Simulation summary

silicon vacancy near the interface between SiO2 and Si0.75Ge0.25(001) strained to the Si lattice, 0.9 Å into Si0.75Ge0.25 from interface 1, site bonded to 2 O + 2 Si, EF at the Si0.75Ge0.25 VBM, against Si
functional: HISS
remark: one site in one model; includes a wider rearrangement of the stack; its rebonding leaves an atom further out short of a bond; not checked against measurements
ΔEf, charge state -2: 4.06 eV